Calculated properties

With DFT-r2SCAN, we obtain for MgZrFe4 in F-43m an energy of formation of -0.04 eV/atom.
Calculations on BeHg2Zn2Se5 in I-4m2 with HSEsol yield a volume of 23.3 Å³/atom.
With DFT-r2SCAN, we obtain for SrCuGe in P-6m2 a lattice constant a of 4.167 Å, a lattice constant c of 4.661 Å, a density of 5.302 g/cm³ and a mean distance to the nearest neighbour of 2.720 Å.
With DFT-r2SCAN, we obtain for MgLaCuP2 in P3m1 an energy of formation of -1.06 eV/atom.
Calculations on Sr2Au2AsPO8 in Amm2 with MACE-MPA-0 (machine-learned potential) yield a bulk modulus of 87 GPa.
With PET-OMat-S (machine-learned potential), we obtain for Hg2TiSe2S2 in Fmm2 a bulk modulus of 22 GPa.
Calculations on Si in C2/m (under 0.5 GPa) with DFT-PBEsol (remark: without LO-TO splitting) yield a top optical phonon of 536 cm-1. As measured, Si (Fd-3m) at ambient pressure has a highest zone-centre phonon of 520 cm⁻¹ (Raman scattering).
Calculations on L12 CrPt3 in Pm-3m with LAK yield a net moment of 0.83 μB/atom. When it is measured, the saturation moment per atom is 0.545 μB (Cu3Au type, 0 K, ordered state).